K2Se3 (100)/InP (110); r2SCAN+rVV10; work of separation 0.695 J/m²; shortest distance across 2.32 Å; interface dipole -0.0168 eV
SiTe (Cmc2_1, orthorhombic); r2SCAN+rVV10; net moment 0.00 μB/atom
Ag (100)/RuO2 (100), fit 3; r2SCAN+rVV10; work of separation 1.19 J/m²; shortest distance across 2.17 Å; contact potential -1.43 eV
ZnSiAs2 (101) on top of monoclinic Ga2O3 (100); r2SCAN+rVV10 with HSE06 band edges; valence offset (film less substrate) 2.73 eV; conduction offset (film less substrate) 0.252 eV
trigonal SiO2 (10-10)/AlPO4 (10-10); r2SCAN+rVV10; work of separation 2.72 J/m²; shortest distance across 1.68 Å; interface dipole -1.73 eV
Hf2S (10-12)/Cu3Ge (001); r2SCAN+rVV10; work of separation 3.13 J/m²; shortest distance across 2.50 Å; contact potential -0.723 eV
AlN/Al0.1875Ga0.8125N interface, strained to AlN (0001); HSE06 + SOC (remark: this method failed a lab check: barrier for holes); hole barrier from the first layer into the second -0.732 eV
La3Ti electrode on amorphous Al2O3; r²SCAN (remark: a learned potential made the glass; this method failed a lab check: effective work function on HfO₂); effective work function 3.41 eV